DFT results

## 1.5% biaxially compressed SiO2/Si(001), Si atom (bonded to 4 O at 1.61 to 1.62 Å; bonded to the added O; 3.4 Å into the amorphous SiO2 from the interface) at interstitial O (charge -1; spin moment 1 μB; 4.1 Å into the amorphous SiO2 from the interface) in a stack
PBEsol ΔSCF on HSE06 geometries results
remark: atoms' shifts narrowly missed their lab check; one small model of the interface; includes a wider rearrangement of the stack; atoms move off their sites; a lower structure may be missing; the frozen core made Si's shifts 12% too large in test molecules; includes this model's interface dipole
final-state (screening) part of the Si 2p shift (relative to the mean line inside the Si without the defect): 2.09 eV